First-principles data

With GFN1-xTB (tight binding), we obtain for luzonite AlGa3As4 (P-43m) a volume of 23.4 Å³/atom.